* Ag4CuNiSn2 (Pm, No. 6), uniaxially strained by +1% along [100], zero transverse strain: DFT (PBEsol) electronic density of states near the Fermi level (within about 0.2 eV) 0.365 states/eV per atom
* BeZn3S2Se2 (R3m, No. 160): GW (G0W0@r²SCAN) calculated bandgap 3.29 eV
* In2AgAu3Sn3 (P3m1), on the lattice of In2CuAu3Sn3: r2SCAN meta-GGA (remark: doubtful) electronic density of states near the Fermi level (within about 0.2 eV) 0.276 states/eV per atom
* W3Pt (Pm-3n, No. 223), keeping the Nb3Pt lattice: DFT (PBEsol) Poisson's ratio (Voigt–Reuss–Hill average) 0.336, polycrystalline P-wave velocity 4.208 km s⁻¹, polycrystalline transverse sound velocity 2.090 km s⁻¹, Debye temperature derived from elastic moduli 272.4 K
* Y2Ga4ScAlN8 (Amm2), -3% uniaxial strain along [001]: revTPSS absorption edge at α = 10 μm⁻¹ 3.087 eV, reflectance at 589 nm 24.18 %, index of refraction at 589 nm 2.931, extinction coefficient k at 589 nm 0.108, index of refraction at 193 nm 2.043, extinction coefficient k at 193 nm 1.920
* Sc4CoAg2Ga (R-3m, No. 166): DFT (PBEsol) electronic density of states near the Fermi level (within about 0.2 eV) 0.683 states/eV per atom, modulus of rigidity (Hill average) 36.58 GPa, E_Hill 97.72 GPa, elastic stiffness constant C11 149.0 GPa, elastic stiffness constant C12 84.11 GPa, elastic stiffness constant C13 62.98 GPa
* Co3Pt2 (P-3m1, No. 164): SOGGA11 calculated bandgap 0.00 eV
* beta′-molybdenum trioxide: r2SCAN meta-GGA (remark: doubtful) hole effective mass (harmonic mean over directions) 3.189 m₀